First-principles data

## OH-terminated amorphous HfO2 (6.7 OH nm⁻²), ZrCl4 adsorbed on a full inhibitor layer of aniline (bound by aniline + OH* → C6H6N* + H2O; 4.2 per nm²), slab cell with a surface area of 1.19 nm²
r²SCAN+rVV10 results
remark: one patch of a glass that a learned potential made
d_min(Zr_molecule–C_inhibitor): 2.77 Å
Zr height of the precursor above the pristine layer's top heavy atom: 0.4 Å
sum of the Bader net atomic charges over the adsorbed molecule: -0.09 e

## bare TiN(100) surface, ZrCl4 adsorbed on a full inhibitor layer of aniline (bound by aniline → C6H6N* + ½ H2; 4.5 per nm²), slab cell with a surface area of 1.78 nm²
r²SCAN+rVV10 results
d_min(Zr_molecule–C_inhibitor): 2.89 Å
Zr height of the precursor above the pristine layer's top heavy atom: 2.5 Å
sum of the Bader net atomic charges over the adsorbed molecule: -0.07 e